Computed values

We ran HSE06 on r²SCAN geometries on an O atom (bonded to 4 In; 3.75 Å from the defect) at an O vacancy (charge 0; the missing O was bonded to 2 In and 1 Ga; nearest metals In at 1.7 Å, In at 1.8 Å, Ga at 2.2 Å, In at 3.6 Å and Zn at 3.8 Å) in amorphous In-Ga-Zn oxide (In:Ga:Zn = 10:1:1) (remark: such values missed their lab check; a learned potential made the glass; it may ionize in a larger cell) and found that its C_Q(¹⁷O) is -2.41 MHz.

When the gas-phase reaction PMe2(iBu) → PMe2 + iBu is calculated with ωB97M-V//PBE0-D3(BJ), the bond dissociation enthalpy, ΔH_298 is 304.1 kJ mol⁻¹, the reaction free energy at 298 K and 1 bar is 247 kJ mol⁻¹, the reaction free energy at 500 K and 1 bar is 206 kJ mol⁻¹ and the reaction free energy at 700 K and 1 bar is 165 kJ mol⁻¹.